Computed values

Crystal	Space group	Case	Theory	Remark	Calculated energy band gap [eV]	expt.
SnSi7	Cm, #8	(001) biaxial strain, ε = -0.8%	SCAN	-	0.40	-
Y2SSe2	Immm, #71	(100) biaxial strain, ε = +3%	DFT-HSE06	-	1.97	-
SrAgIn	Imm2, #44	-	HSE12s	-	0.00	-
paramontroseite VO2	-	(010) biaxial strain, ε = -1.2%	DFT-HSE06	doubtful	1.19	unstrained VO2 (phase not stated): optical gap = 0.6 eV (threshold of d-d transitions, semiconducting phase, optical absorption)
Sr2Al3Sn	R-3m	-	HSE12s	-	0.00	-
K2TaNbO6	R3m, #160	-	TASK	-	2.92	KTa0.5Nb0.5O3 (alloy): band gap = 3.6 eV
8H-ZnS	-	(10-10) biaxial strain, ε = -3.6%	DFT-PBEsol	-	2.13	unstrained ZnS (8H, P63mc): band gap = 3.83 eV
cubic BAs	F-43m	at 12 GPa	GFN1-xTB (tight binding)	-	1.10	BAs (F-43m) at ambient pressure: band gap = 1.8 eV (approximate value)